Calculated properties

* 2H-LiTaS2, temperature: 300: Boltzmann equation in PET-MAD, on a structure that the potential relaxed and DFT didn't wave-like tunneling fraction of κL at room temperature from the Boltzmann transport equation with a machine learning potential 3 %, fractional four-phonon scattering rate Γ4/Γ_tot of heat-carrying phonons at room temperature from the Boltzmann transport equation (BTE) using an ML interatomic potential 16 %, κ-weighted median phonon MFP (MLIP, BTE, 300 K) 19.0 nm
* antimony trioxide (Cmc21): HSE06+D3 formation enthalpy -1.28 eV per atom [measured: Sb4O6 (phase not stated): formation enthalpy -1408 kJ/mol, or -1.459 eV/atom (298 K)]
* NaBP2O7 (Aem2): r²SCAN+rVV10 volume 14.3 Å³ per atom
* strontium subnitride (P-3m1): phonons alone in PBEsol, at 300 K electronic mean free path ℓ at room temperature 42.8 nm
* Hf3AlN (Cmcm): GGA-PBEsol thermal pressure coefficient at room temperature (PBEsol) 3.20 MPa/K, magnitude of the average linear CTE at room temperature from PBEsol 6.8 ppm/°C
* potassium iodate (P-421c): a learned potential, harmonic, on a structure that the potential relaxed and DFT didn't frequency of the softest zone-centre optic mode with a machine-learning interatomic potential (negative when imaginary) -12 1/cm, ω_max(Γ) (MLIP, no LO-TO splitting) 827 1/cm, lowest phonon frequency at cell-doubling wavevectors from a machine-learning potential (negative if imaginary) 14 1/cm, phonon ω_max (MLIP) 839 1/cm
* GeSbSe2Br (R3m): r²SCAN+rVV10 crystal density 5.23 g/cm^3, energy above the convex hull of competing phases 85 meV/atom, cohesive energy Ec 3.06 eV per atom
* CaMg(TeO3)2 (R-3): r²SCAN volume 14.4 Å³ per atom
* Na2VO2N (Cmc21): r²SCAN+rVV10 volume 13.9 Å³ per atom
* BaAuGe3 (I4mm): r²SCAN ρph(300 K) along the best-conducting direction (r2SCAN) 14.83 μΩ-cm, r2SCAN electrical resistivity anisotropy ratio (max/min) 5.02, phonon contribution to the resistivity at 77 K (Ziman formula, r2SCAN meta-GGA) 3.66 μΩ-cm, r2SCAN phonon-limited TCR at room temperature 0.35 % per K, Drude scattering time τ at room temperature 10.0 fs, plasma energy ħω_p (r2SCAN) 4.91 eV
* Hf2BiP (P63/mmc): phonons alone in r²SCAN, at 300 K electronic mean free path ℓ at room temperature 14.6 nm
* AlSnO(BO3) (Pnma): r²SCAN+rVV10 crystal density 4.56 g/cm^3, energy above the convex hull of competing phases 38 meV/atom, cohesive energy Ec 6.11 eV per atom
* Ta2WAlC2 (P63/mmc): r²SCAN net spin moment 0.00 μB/atom
* SnMoO3F2 (P1), gap: G0W0, wavelength: 589, thickness: 500: an independent-particle absorption spectrum (r²SCAN, shifted to G0W0's gap) calculated optical absorption edge minus bandgap 0.17 eV, index of refraction n for 589 nm light 2.04, Δn(589 nm) 0.234
* ThTl3 (Pm-3m): isotropic Eliashberg theory in PBEsol Tc (isotropic Migdal–Eliashberg) 0.2 K [measured: superconducting temperature 0.87 K]
* SiCH2Br2 (C2221): r²SCAN+rVV10 net spin moment 0.00 μB/atom
* LuPdAl (P-62m): r²SCAN, from the optical spectrum ωp,intra 4.75 eV
* InGa2AsP2 (Imm2): HSE calculated energy band gap 1.52 eV
* Nb6PbSb (Pm-3): r²SCAN crystal density 9.79 g/cm^3, energy above the convex hull of competing phases 12 meV/atom, cohesive energy Ec 5.66 eV per atom, N(EF) 0.95 per eV per atom
* Mg3In2N (P-3m1): r²SCAN net spin moment 0.00 μB/atom
* Ba2YVO6 (Amm2): DD-r²SCANH with spin-orbit coupling lowest direct band-to-band transition energy minus band gap in DD-r2SCANH 0.07 eV
* Na4Mg5Se5Cl4 (Pmn21): r²SCAN crystal density 2.64 g/cm^3, energy above the convex hull of competing phases 48 meV/atom, cohesive energy Ec 3.41 eV per atom
* Ba2P7Br (P21/m), temperature: 300: Boltzmann equation in PET-MAD, on a structure that the potential relaxed and DFT didn't wave-like tunneling fraction of κL at room temperature from the Boltzmann transport equation with a machine learning potential 20 %, fractional four-phonon scattering rate Γ4/Γ_tot of heat-carrying phonons at room temperature from the Boltzmann transport equation (BTE) using an ML interatomic potential 17 %, κ-weighted median phonon MFP (MLIP, BTE, 300 K) 9.0 nm
* Lu4ReTe2 (I4/mcm): GGA-PBEsol volume 26.3 Å³ per atom